First-principles data

| Formula | Space group | Case | Theory | Result |
|---|---|---|---|---|
| In₃ScAl₂N₆ | P31m, trigonal | -0.8% uniaxial strain along [11-20] | AM05 | electron effective mass 0.19 m0 |
| V₃MoRu₂B | Fd3̄m, cubic | - | PBE | volume per atom 13.4 Å^3/atom |
| Ti₃Fe₆Sn₂C | P3̄m1, trigonal | - | PET-OMat-S (machine-learned potential) | volume per atom 12.7 Å^3/atom |
| Ti2W5 | Fmmm | +1% uniaxial strain along [100] | PBEsol | DOS within ~0.2 eV of E_F 0.845 states/eV per atom; strain energy per atom 1.423 meV atom⁻¹; axial stress under uniaxial loading (tensile positive) 3.003 GPa |